Simulation summary

When the point defect Ru(i) in m-hafnia (spin magnetic moments of 1 and 2 μB in charge states +3 and +2, respectively) is calculated with HISS (remark: a lower electronic state was found; the spin is unsure; such values missed their lab check), the vertical emission energy if radiative (electron capture at charge +3) is 1.93 eV and the vertical photoionization energy (electron release from charge +2) is 5.83 eV.